First-principles data

Formula	Symmetry	Theory	Energy of formation [eV per atom]
Dy₂Au₂In	P4/mbm, #127	r²SCAN	-0.9
AgInHfS4	Imma	r²SCAN	-1.1
Sr₂PtAu₃	Pmm2, #25	r²SCAN	-0.8
C₈H₁₀Cu₂F₄N₄O₂	P2₁/c, #14	r²SCAN+rVV10	-0.6
CaPtAuSb₂	P2₁/m, #11	r²SCAN	-0.7
CsNa₂GdBr₆	R3, #146	r²SCAN+rVV10	-2.0
C₁₁H₆ClN₄O₃Re	P1̄, #2	r²SCAN+rVV10	-0.2
Tl₂ZnCl₄	P2₁/m, #11	r²SCAN+rVV10	-1.3
ErPd₂Sn	Fm3̄m, #225	r²SCAN	-0.9
Cu₃PdBr₈	C2/m, #12	r²SCAN+U+rVV10	-0.4
HoRh₂Ge₂	I4/mmm, #139	r²SCAN	-1.0
Cs₃AgPd₂F₉	P3̄m1, #164	r²SCAN	-2.1